| compound | system | method | remark | result |
|---|---|---|---|---|
| freestanding ZrO2 membrane with (001) faces and 6 cation layers, derived from the tetragonal P42/nmc polymorph | Miller indices referred to a 3.6 × 3.6 × 5.2 Å cell, 1 HCl adsorbed per 26 Å² surface cell on each side | r2SCAN+rVV10 | not checked against measurements; the film left that phase as it relaxed, and what it became depends on the search | average bond length in cation layer 1 from the surface (averaged over both surfaces) 2.144 Å; average bond length in cation layer 2 from the surface (averaged over both surfaces) 2.119 Å; average bond length in cation layer 3 from the surface (averaged over both surfaces) 2.124 Å |
| suspended 5-cation-layer-thick membrane cut parallel to the (110) plane of polar orthorhombic HfO2 (Pmn2_1) | indexed with a = 3.4 Å, b = 5.1 Å, c = 3.8 Å, no adsorbates | r2SCAN+rVV10 | not checked against measurements | average bond length in cation layer 1 from the surface (averaged over both surfaces) 2.114 Å; average bond length in cation layer 2 from the surface (averaged over both surfaces) 2.126 Å; average bond length in cation layer 3 from the surface (averaged over both surfaces) 2.129 Å |
| slab model of the orthorhombic Pca21 Hf0.5Zr0.5O2 (001) surface (free-standing, 8 cation layers) | c as the polar axis, Hf layers alternating with Zr layers, 26 Å² surface cell with 1 H⁺ bound to the negative side and 1 OH⁻ to the positive side | r2SCAN+rVV10 | not checked against measurements | average bond length in cation layer 1 from the positive polar surface 2.086 Å; average bond length in cation layer 2 from the positive polar surface 2.143 Å; average bond length in cation layer 3 from the positive polar surface 2.140 Å; average bond length in cation layer 4 from the positive polar surface 2.140 Å; average bond length in cation layer 5 from the positive polar surface 2.140 Å; average bond length in cation layer 6 from the positive polar surface 2.140 Å |